Computed values

Crystal; Space group; System; Functional; Result
MnCl4; P2/c; neutral Cl interstitial, 30-atom cell; r2SCAN+rVV10; "net spin moment of the cell 19 μB; largest spin moment on one atom 3.630 μB"
Ga2TeSe; C2/m; sheet, 2 layers; r2SCAN+D3(BJ); hole mass (harmonic mean over directions) 2.035 m_e
InAl5As6; C2; neutral As interstitial, 48-atom cell; HISS; "theoretical gap between filled and empty levels 0.836 eV; net spin moment of the cell 1 μB; largest spin moment on one atom 0.192 μB"
Ag2S (001); P2_12_12_1; thickness t = 3.5 Å; DFT-PBEsol; surface energy 0.43 J/m2
Sc2Ru3Ni; R-3m; neutral O_i, 24-atom simulation cell; DFT-PBEsol; density of states within about 0.4 eV of the Fermi level 0.858 states/eV per atom
Si2GeC3; Cm; -; PET-OMat-S (machine-learned potential); formation energy -0.05 eV/atom
Ni2GaO4; I4_1/amd; Pt_Ni, 1-in-8 replacement; DFT-r2SCAN; "density of states within about 0.4 eV of the Fermi level 0.309 states/eV per atom; spin polarisation near the Fermi level 70.48 %; net spin moment of the cell 12 μB; largest spin moment on one atom 1.609 μB"
Pt2Cu3; P4/mmm; Fe substituting for Cu (site 2 of 4), 16.7% Fe; SCAN; "density of states within about 0.4 eV of the Fermi level 0.525 states/eV per atom; spin polarisation near the Fermi level -15.84 %; net spin moment of the cell 3.968 μB; largest spin moment on one atom 3.326 μB"